We ran r2SCAN+rVV10 on the (101) face of Pd3Se (Cmcm) and found that its specific surface energy is 1.17 J m⁻².